Compound, Symmetry, Functional, Elastic constant C11 [GPa], Elastic constant C12 [GPa], Elastic constant C13 [GPa], Elastic constant C33 [GPa], Elastic constant C44 [GPa]
CuMnVF6, P4_2nm, MACE-MPA-0 (machine-learned potential), 93.29, 68.85, 73.82, 130.6, -17.10
PbZnSSe, R3m, PET-OMAD-S (machine-learned potential), 68.00, 31.17, 17.23, 48.51, -14.88
HfSiCSn, P3m1, PET-OMat-S (machine-learned potential), 144.3, 62.99, 50.11, 270.2, -35.10
CuBiSe2, R3m, PET-OMat-S (machine-learned potential), 39.33, 39.27, 33.80, 66.21, -19.82